Q: What does DFT-PBEsol give for a neutral Pt vacancy (site 2 of 2) in K3Pt2O4 [Cmcm] (36-atom cell, from the pure elements)?
A: The formation energy is 1.88 eV.

Task: estimate the DFT-HSE06 result for CoAsO4 [Imma].
Answer: length of lattice vector a 5.592 Å, unit cell dimension b 5.641 Å, cell length c 7.862 Å, density ρ 5.299 g/cm3, mean distance to the closest neighbouring atom 1.838 Å and minimum distance between any two atoms 1.793 Å